Q: What does HSE06 give for a neutral Al-on-Ir antisite (8-fold site) in TaIr5Al4 [P4/mmm] (40-atom cell, from the pure elements) (remark: doubtful: it includes the strain energy of another functional's geometry)?
A: The formation energy is 2.95 eV.

Task: estimate the r2SCAN result for the Va_Ni[0] defect (4-fold site) in nickel metasilicate [C2/c, #15] (40-atom simulation cell, with respect to the elemental phases).
Answer: formation energy 3.66 eV

Q: What does PBEsol give for the Va_Sb[0] defect (site 2 of 3) in ordered InP0.5Sb0.5 [P3m1, #156] (36-atom simulation cell, with respect to the elemental phases) (remark: doubtful)?
A: The formation energy is 1.62 eV.

Q: What does rVV10 give for a neutral Se vacancy (next to 3 Mo) in Mo3ReS4Se4 [Pmm2] (24-atom cell, from the pure elements)?
A: The formation energy is 2.68 eV.

Task: estimate the HSE06+D3(BJ) result for the Sn_Hg[0] defect in SnHgSe2 [R3m, #160] (28-atom simulation cell, with respect to the elemental phases) (remark: doubtful: it includes the strain energy of another functional's geometry).
Answer: formation energy -1.69 eV

Q: What does PBEsol give for the Va_Hg[0] defect (site 2 of 3) in CrHg5O6 [C2/c, #15] (24-atom simulation cell, with respect to the elemental phases)?
A: The formation energy is 1.28 eV.

Task: estimate the r²SCAN+D3(BJ)-ATM result for the Va_Ga[0] defect in Rh6PtGa [C2/m, #12] (32-atom simulation cell, with respect to the elemental phases).
Answer: formation energy 3.06 eV

Task: estimate the r2SCAN result for the Va_La[0] defect (site 5 of 5) in La14InSn [P4/mmm, #123] (32-atom simulation cell, with respect to the elemental phases).
Answer: formation energy 1.16 eV